Calculated properties

With ωB97M-V//r2SCAN+rVV10, we obtain for the reaction Hf(acnac)3* + Cl* → Hf vacancy + HfCl(acnac)3(g) (acnac = 4-iminopent-2-en-2-olate) at a top Hf atom (originally bonded to 4 O and 3 Cl) on chlorinated monoclinic HfO2(-111) surface at a Cl coverage of 9.2 nm⁻² (1.31 nm² surface cell) (remark: not checked against measurements; includes the strain of a crowded layer; may include a rearrangement of the surface) a desorption energy of the volatile etch product of 2.70 eV.
With LAK on r2SCAN geometries, we obtain for an In atom (bonded to 6 O; 3.96 Å from the defect) at an O vacancy holding one H (charge +1; as H on metal; the missing O was bonded to 1 Ga and 3 Zn; nearest metals Zn at 1.8 Å, Zn at 2.0 Å, Zn at 2.3 Å, Ga at 2.9 Å and Zn at 3.4 Å) in amorphous phase of In-Ga-Zn-O with 2:1:3 cation stoichiometry (remark: such values missed their lab check, which had only other elements; a learned potential made the glass) a ¹¹⁵In quadrupole coupling C_Q (eQV_zz/h) of 174 MHz.
With ωB97M-V/SMD//B3LYP-D4, we obtain for the intermediate in the aqueous cleavage of the Si-O bond of Si(CH3)2-O in the ring Si(CH3)2O(SiH2O)3 (a cluster model of a low-k organosilicate) by OH⁻ (3 further explicit waters, etchant at 1 mol/L, associative path; at this point: adduct) a Wiberg bond index (WBI) for the Si-O bond to the departing group of 0.40, an IAO atomic charge at the Si centre of 1.64 e and a leaving-oxygen IAO charge of -1.01 e.
Calculations on Te on the P site (Te(P)) in cubic ordered InAs0.25P0.75 (space group No. 215) (ordered alloy) with r2SCAN+rVV10 yield a Q_Bader(Te), q = +1 of -0.65 e.
With r2SCAN, we obtain for N-on-O substitutional defect near the amorphous HfO2/amorphous InGaZn4O7 heterointerface (a-InGaZn4O7 side, 1.9 Å from interface 2, local coordination 1 Ga + 1 In + 2 Zn) (remark: one site in one model; a nearby site is lower; a lower state of another sort isn't counted; includes a wider rearrangement of the stack; not converged with the cell's size; the same calculation in HSE06 missed its lab check) a Hubbard U of the defect level, U_eff, with q = +4 as the middle charge state of -0.21 eV and a Hubbard U of the defect level, U_eff, with q = +3 as the middle charge state of 1.22 eV.
Calculations on the reaction OH(surface) + 1/2 Br2(g) → Br(surface) + 1/2 O2(g) + 1/2 H2(g) on hydroxylated MgO(111) with 9.8 of its 13.1 bridging OH groups per nm² replaced by Br (0.92 nm² surface cell) with HSE06//r2SCAN+rVV10 (remark: not checked against measurements; a rebuilt layer, which a real surface needn't reach) yield a mean reaction energy between zero coverage and this coverage of 2.38 eV.
Calculations on an In atom (bonded to 6 O; 3.97 Å from the defect) at an O vacancy with one H 2.4 Å away (charge -1; as H on metal; the missing O was bonded to 1 In, 1 Ga and 2 Zn; the metals nearest to the vacant site are Zn at 1.5 Å, Zn at 1.6 Å, In at 2.0 Å, Ga at 3.0 Å and Ga at 3.6 Å) in amorphous phase of In-Ga-Zn-O with 1:1:2 cation stoichiometry with r2SCAN (remark: not checked against measurements; a learned potential made the glass; it may ionize in a larger cell; metals trap two of the electrons, and in HSE06 such forms are almost never as stable as charge +1; includes a lasting rearrangement of the glass; without the cell's charged background, about 0.2 eV higher per unit of positive charge; with the core hole its sign may differ) yield an In 1s binding energy shift in the initial-state approximation, relative to the In mean in the pristine film of 0.08 eV and an initial-state indium 1s core-electron binding energy minus that of the same atom without the defect of 0.11 eV.
With rev-vdW-DF2, we obtain for the reaction Hf(HN(CH3)2)CpN* → HfCpN* + HN(CH3)2* on Hf/N-terminated HfN(100) (remark: this method missed its lab check) a transition-state energy relative to the adsorbed reactant of 0.42 eV.
Calculations on one adsorbed Rh atom on an Ag(100) substrate with RPBE (remark: the same calculation in r2SCAN+rVV10 missed its lab check on metal adatoms) yield an adsorption energy referenced to the isolated gas-phase atom (negative if bound) of -2.769 eV.
Calculations on a Zn atom (bonded to 3 O at 1.93 to 2.09 Å and 1 N at 1.95 Å; bonded to the added N; 1.4 Å into the amorphous InGaZnO4 from the interface) at an O vacancy with added N (charge -1; 2.2 Å into the amorphous InGaZnO4 from the interface) in a stack of amorphous SiO2 on amorphous InGaZnO4 (model 2) with r2SCAN ΔSCF on HSE06 geometries (remark: atoms' shifts narrowly missed their lab check; one small model of the interface; includes a wider rearrangement of the stack) yield a ΔBE(Zn 2p) vs. the interior mean of defect-free amorphous InGaZnO4 of -0.20 eV.
Calculations on a surface O atom (bonded to 2 H and Ga; donating an H bond to O; 0.1 Å below the adsorbate-free surface's top heavy atom) beside reacted acetylacetone (enol) (split into C5H7O2 (on Ga) and H (on O)) on hydroxyl-covered β-Ga2O3(010) slab with 5.8 terminal and 5.8 bridging OH per nm² of surface (coverage = 0.73/nm2) with r2SCAN+rVV10 (remark: other products may be lower) yield a distance from O to its nearest bonded H neighbour of 0.97 Å, a distance from O to its farthest bonded H neighbor of 1.04 Å, an O-Ga bond distance of 1.99 Å and a H···O hydrogen-bond length (as donor) of 1.47 Å.
Calculations on an F atom (bonded to C; one of 6 alike) of intact adsorbed hexafluoroacetylacetone (enol) on (111)-oriented bixbyite In2O3 with a bare surface (coverage = 0.56/nm2) with r2SCAN ΔSCF on r2SCAN+rVV10 geometries (remark: not checked against measurements) yield a core-level F 1s binding-energy shift relative to F bonded to C in gaseous Hhfac, a mean over 6 such atoms of -1.63 eV, an initial-state part of the F 1s shift (relative to F bonded to C in gaseous Hhfac, a mean over 6 such atoms) of -0.68 eV and a final-state (screening) part of the F 1s shift (relative to F bonded to C in gaseous Hhfac, a mean over 6 such atoms) of -0.95 eV.
With RPBE, we obtain for a 4-atom Mg cluster on TiN(111), with a full layer of NH in the places of the next N (lowest form found, unreacted with the surface) (remark: the same calculation in r2SCAN+rVV10 missed its lab check; an idealized termination) an E_b/n relative to isolated adatoms (positive = attractive) of 0.00 eV, an energy cost of splitting off one atom as an isolated adatom of -0.27 eV, a formation energy per atom with respect to bulk metal of 0.45 eV, an E_b/n relative to isolated gas-phase atoms (positive = bound) of 0.89 eV and a dissociation energy into adsorbed 2-atom and 2-atom clusters of -0.29 eV.
With r2SCAN on r2SCAN+rVV10 geometries, we obtain for Sb-doped 2H-MoSe2 (P63/mmc, 6.25% of Se sites substituted, 2.0×10²¹ cm⁻³) (bulk layered material, neutral dopants in a periodic supercell, r2SCAN+rVV10 lattice constants of the pristine host) (remark: not checked against measurements) a SOC-induced change in E_VBM − E_F (undoped host, rigid-band approximation, same hole concentration) of -0.015 eV.
With LDA, we obtain for monoclinic P21/c Hf0.5Zr0.5O2 with 6.25% cation-site Gd doping and 1.56% of O sites vacant for charge compensation (epitaxially strained to the (001) plane of the polar phase at +2% biaxial strain, in its own lowest-energy orientation, single Hf15Zr15Gd2O63 SQS) (remark: not checked against measurements) a relative energy with respect to the ferroelectric Pca2_1 film of -62.3 meV per formula unit.
Calculations on the gas-phase ion-pair formation e⁻ + NbCl4(OiPr) → NbCl3(OiPr)⁺ + Cl⁻ + e⁻ with B2GP-PLYP-D3(BJ)//ωB97X-D3(BJ) (remark: not checked against measurements) yield a thermochemical onset at 0 K of 6.50 eV.
Calculations on atomic I adsorbed on Ru(0001) precovered with 6.9 CH3 per nm² (1.02 nm² cell) with RPBE//rev-vdW-DF2 (remark: the same calculation in rev-vdW-DF2 missed its lab check on clean surfaces) yield a surface binding energy of the adsorbate, E_b (negative if bound) of -2.25 eV and an adsorption energy relative to that on the clean surface (positive = destabilized) of 0.73 eV.
With r2SCAN+rVV10//rev-vdW-DF2, we obtain for the reaction H2* → 2 H* on Ru/Si-terminated CsCl-type RuSi(110) precovered with 14.4 H per nm² (0.97 nm² cell) (remark: the same calculation in rev-vdW-DF2 missed its lab check on clean surfaces' barriers; getting through the layer probably has a higher barrier; the top lies below the separated reactants or products) a transition-state energy relative to the adsorbed reactant of -0.16 eV, a reverse activation barrier from the separately adsorbed products of 0.13 eV and a transition-state energy relative to the gas-phase reactant of -0.21 eV.
With B3LYP-D4/C-PCM with no outer waters, we obtain for the aqueous species WO2(C2H3O2)2(OH)(H2O)⁻ (distorted octahedral, singlet, ligand bound by 2 carboxyl O; ligand, in any protonation state: acetate) a min. W–O bond length (ligand carboxyl O) of 2.045 Å, a longest bonded W–O(carboxy) distance of 2.191 Å, a r(W-oxo) of 1.741 Å, a W–O distance to the hydroxido ligand of 1.910 Å and a distance between tungsten and the coordinated water oxygen of 2.384 Å.
Calculations on H3PO4-assisted water cleavage of the B–N bond, BN cluster model B(NH2)(OH)-NHB(NH2)2, aqueous (3 additional explicit water molecules, 1 M etchant, associative mechanism) with ωB97M-V/SMD//B3LYP-D4 (remark: this method missed its lab check) yield a reactant-complex free energy at 25 °C, referenced to the free reactants of 7.1 kJ/mol, a free energy of intermediate 1 (adduct) at 25 °C with respect to the separated reactants of 0.7 kJ/mol, a free energy of intermediate 2 (an adduct) with respect to the isolated reactants at 25 °C of -16.7 kJ/mol, a relative Gibbs energy of the third transition state (hydrogen transfer, 25 °C, separated reactants = 0) of 1.7 kJ/mol, a relative Gibbs energy of intermediate 3 (adduct, 25 °C, separated reactants = 0) of -35.2 kJ/mol and a ΔG_TS4 relative to the sum of the isolated reactants (B-N scission, T = 25 °C) of 0.3 kJ/mol.
With r2SCAN with half a core hole, we obtain for an O atom (neighbours Ga at 1.93 Å (which has 5 O), In at 2.13 Å (5 O), In at 2.14 Å (5 O); 2.8 Å from the defect) at an O vacancy (charge 0; the missing O was bonded to 2 In and 1 Ga; nearest metals Ga at 1.7 Å, In at 1.9 Å, In at 2.4 Å, In at 3.0 Å and Ga at 3.1 Å) in amorphous InGaO_x (In/Ga = 2/1) (remark: such values missed their lab check; a learned potential made the glass) a chemical shift of the O K absorption edge onset vs. the same atom with the defect absent of -0.40 eV and an O K-edge XAS spectral centroid relative to that of the same atom in the absence of the defect of -0.02 eV.
Calculations on an F atom (bonded to Si of the surface; F-surface Si 1.61 Å; one of 2 alike) of reacted ClF3 (split into Cl (on Si) and 3 × F (on Si)) on Si0.5Ge0.5(100), with OH on each dimer's Si and H on its Ge, on alternate sides of the row (coverage 0.82 per nm²) with PBEsol ΔSCF on r2SCAN+rVV10 geometries (remark: one random arrangement of the alloy; other products may be lower) yield a F 1s core-level binding energy (CLBE, from the surface's pre-adsorption vacuum level, aligned to one measured peak) of 689.43 eV.
With r2SCAN+rVV10, we obtain for an S atom (bonded to H and C, and to Ta of the surface) of intact adsorbed MeSH on distorted, bare (100) slab of cubic TaN (coverage = 0.65/nm2) (remark: the thin slab distorts; the surface is metastable, as it has a lower form) a S-H bond distance of 1.36 Å, a S-C bond distance of 1.81 Å, a d(S–Ta_surf) of 2.62 Å and a height relative to the topmost heavy atom of the surface before adsorption of 2.0 Å.
Calculations on an O vacancy holding one H (charge -1; with two electrons trapped on metals) in amorphous Ga-Zn oxide (Ga:Zn = 2:1) with r2SCAN (remark: not checked against measurements; a learned potential made the glass; without the cell's charged background, about 0.2 eV higher per unit of positive charge; with the core hole its sign may differ; some sites may ionize in a larger cell; some sites include a lasting rearrangement of the glass) yield a ΔBE(O 1s) (initial state, with defect minus without for the same atoms, mean over O at r ≤ 4 Å from the defect, 26-site average) of -0.10 eV, an initial-state O 1s ⟨E_B(with defect) − E_B(without defect)⟩ over the same O atoms within 4 Å of the defect (minimum of 26 sites) of -0.25 eV and an initial-state ΔE_B(O 1s) (mean for the defect's O neighbors within 4 Å, referenced to the same atoms in the defect-free cell, highest of 26 sites) of 0.19 eV.
With ωB97X-D3(BJ), we obtain for the reactant complex of the gas-phase protolysis ZnCl2 + (CH3)3CNH2 → Zn((CH3)3CNH)Cl + HCl (singlet) a d(H–Cl) for the bond formed by the reaction of 3.00 Å and a H–Cl Mayer BO (bond made in the reaction) of 0.00.
With r2SCAN+rVV10, we obtain for monolayer GaSe on a polar monolayer of α-In2Se3-type In2Te3 (2×2 on √3×√3 cells, rotated by 30°, the polar layer strained to fit, the polar layer's dipole away from GaSe, which lies on its sixfold side) (remark: not checked against measurements) a valence band maximum relative to the vacuum above (at 0.43 of the way from Γ to K in the supercell's folded zone) of -5.747 eV, a fraction of the VBM state localized on layer 1 from the bottom of 100 %, a fraction of the VBM state localized on layer 2 from the bottom of 0.00 %, a CBM relative to the vacuum level above, at M of the folded supercell Brillouin zone of -4.736 eV, a layer 1 contribution to the CBM (layers counted from the bottom) of 99 % and a layer 2 contribution to the CBM (layers counted from the bottom) of 1 %.
Calculations on an O atom (bonded to 4 Zn; to 1 In and 3 Zn without the defect; 3.93 Å from the defect) at an O vacancy holding one H (charge -1; as H on metal; the missing O was bonded to 2 In and 2 Zn; nearest metals Zn at 2.1 Å, In at 2.2 Å, In at 2.3 Å, Zn at 2.8 Å and Zn at 3.0 Å) in amorphous InZnO_x (In/Zn = 1/3) with HSE06 on r2SCAN geometries (remark: such values missed their lab check; a learned potential made the glass; it may ionize in a larger cell; metals trap two of the electrons, and in HSE06 such forms are almost never as stable as charge +1) yield a ¹⁷O C_Q of -2.54 MHz.
Calculations on RhH(PF3)4* dissociation to Rh(PF3)4* + H* on H/Rh(111) with an initial coverage of 7.6 H atoms/nm² (surface cell area 1.57 nm²) with rev-vdW-DF2 (remark: this method missed its lab check on clean surfaces' barriers) yield a transition-state energy relative to the adsorbed reactant of 0.15 eV and a transition-state energy relative to the gas-phase reactant of -1.34 eV.
Calculations on B-doped 3C-SiC (F-43m, 7.6×10²⁰ cm⁻³, 1.56% of Si sites substituted) (periodic dopants in charge state q = 0, undoped lattice parameters from r2SCAN, w/o SOC) with LAK on r2SCAN geometries (remark: not checked against measurements) yield a valence band maximum relative to the Fermi level of 0.102 eV and a depth of E_F below the CB edge of 2.200 eV.
Calculations on Co in an interstitial position (Co(i)) in cubic ordered Ga0.75Al0.25P (space group No. 215) (chemically ordered alloy, elemental reservoirs (Δμ_i = 0 for all species)) with r2SCAN with HSE06 band edges (remark: a lower state may be missing; not checked against measurements) yield a formation energy with the Fermi level at midgap of 1.90 eV and a ground-state defect charge for E_F − E_V = E_g/2 of 1 e.
Calculations on Co on the Ti site (Co(Ti)) in antiferrodistortive SrTiO3 (charge 0, spin 1/2, about C1 symmetry, nucleus: O with 1 Ti at 1.93 Å, 1 Co at 1.94 Å and 4 Sr at 2.66 to 2.78 Å, 1.94 Å from the atom with the most spin) with r2SCAN on HSE06 geometries (remark: some of the distortion may be the host's own) yield a ¹⁷O quadrupole coupling constant of -4.86 MHz and a Voronoi atomic spin population ρ of 0.021 electrons.
Calculations on the band of the Mo-O stretch of O bonded to Mo and Pt (one mode per cell) at the reacting site after the step MoO2Cl2 → MoO2Cl* + Cl* on Pt(111) (clean) (cell area 1.1 nm²) with r2SCAN+rVV10 (remark: not checked against measurements; the product may have lower forms) yield an infrared band strength per cell for out-of-plane polarisation of 0.6 km/mol.